HSE06 hybrid DFT predicts that P on Bi's site in rhombohedral Bi2Te3 (R-3m) has a P–Te nearest-neighbour bond length for charge 0 of 2.57 Å and an off-center distance of the P dopant, charge state 0 of 0.28 Å.